Simulation summary

- NaRe2O6 [P4/mmm]: r2SCAN meta-GGA theoretical density 7.48 g/cm³, energy relative to the most stable decomposition products 27 meV/atom, cohesive energy of the solid 5.53 eV per atom, total DOS at the Fermi energy 0.23 per eV per atom
- KBi2O3Cl [P6mm, #183]: HSE06 hybrid DFT computed energy gap 4.42 eV
- ZrIrSi [Pnma, #62]: GGA-PBE heat of formation -1.12 eV per atom
- Cs4BaU3O12 [Im-3]: r2SCAN meta-GGA magnetic moment 0.00 μB per atom
- ScVOs2B2 [P-62m, #189]: r2SCAN meta-GGA computed energy gap 0.00 eV
- rubidium hexafluoroantimonate (RbSbF6) [R-3, #148]: r²SCAN+rVV10 heat of formation -2.83 eV per atom
- K2BeS2 [Ibam, #72]: HSE06 hybrid DFT heat of formation -1.25 eV per atom
- CaMg9O10 [Pmmm, #47]: r2SCAN meta-GGA optical dielectric constant calculated with r2SCAN 3.10